DFT results

Within PBE0-D3(BJ), the gas-phase reaction SnMe3(iPr-amd) → SnMe3 + iPr-amd (iPr-amd: N,N'-diisopropylacetamidinato) (remark: not checked against measurements) is found to have a bond dissociation enthalpy at 298 K of 292.3 kJ/mol and a reaction entropy at 298 K and 1 bar of 210 J/(mol K).